Computed values

Calculations on Na2FeO4 (Cmcm) (-0.8% biaxial strain in the (001) plane) with PET-OMat-S (machine-learned potential) yield a lowest optical phonon at the zone centre (negative if imaginary) of 17.25 cm⁻¹.
Calculations on gallium dichloride (Pnna, #52) with DFT (PBEsol) yield a lowest optical phonon at the zone centre (negative if imaginary) of 16.63 cm⁻¹.
With PET-MAD-S 1.6 (machine-learned potential), we obtain for a sheet of ScTeCl (+1% biaxial strain in its plane) a lowest optical phonon at the zone centre (negative if imaginary) of 123.0 cm⁻¹.
With PET-OMat-S (machine-learned potential), we obtain for FePtNi6 (P4/mmm, #123) a lowest optical phonon at the zone centre (negative if imaginary) of 115.7 cm⁻¹.
With DFT (PBE), we obtain for AlGa2N3 (P-3m1) a lowest optical phonon at the zone centre (negative if imaginary) of 133.3 cm⁻¹.
Calculations on Ga2Al2P3As (Amm2, #38) (+1.2% uniaxial strain parallel to [010]) with DFT (PBE) yield a lowest optical phonon at the zone centre (negative if imaginary) of 78.99 cm⁻¹, a mean electronic relative permittivity of 9.927 and a long-wavelength refractive index (mean over directions) of 3.151.
With PBE+D3(BJ), we obtain for ZrPCl (P3m1, #156) ((0001)-plane biaxial strain: -0.8%) a lowest optical phonon at the zone centre (negative if imaginary) of 134.0 cm⁻¹, a mean electronic relative permittivity of 10.15 and a long-wavelength refractive index (mean over directions) of 3.186.
With DFT (PBEsol), we obtain for HfNiGe (F-43m, #216) ((001)-plane biaxial strain: +2%) a lowest optical phonon at the zone centre (negative if imaginary) of 182.3 cm⁻¹.
With MACE-MPA-0 (machine-learned potential), we obtain for RbScSiO4 (P6_3, #173) a lowest optical phonon at the zone centre (negative if imaginary) of 55.60 cm⁻¹.
Calculations on GaNi2Al (Fm-3m, #225) with DFT (PBEsol) yield a lowest optical phonon at the zone centre (negative if imaginary) of 159.9 cm⁻¹.
With SevenNet-0 (machine-learned potential), we obtain for Mg3ZnSe4 (Cmmm, #65) a lowest optical phonon at the zone centre (negative if imaginary) of 57.70 cm⁻¹.
With DFT (PBEsol), we obtain for hafnium oxide (Pbcn, #60) a lowest optical phonon at the zone centre (negative if imaginary) of 102.8 cm⁻¹, a mean electronic relative permittivity of 4.729 and a long-wavelength refractive index (mean over directions) of 2.175. In experiments on HfO2 (phase not stated), the electronic permittivity is 4 (from refractive index squared) and the refractive index is 2.08 (at 600 nm, 298 K).